DFT results

Q: What does DFT-r2SCAN give for Br substituting for O in hafnon (HfSiO$_{4}$) (remark: this charge state isn't settled)?
A: The Bader charge of the Br atom (defect charge +1) is -0.66 e and the Bader charge of the Br atom (defect charge -1) is -0.57 e.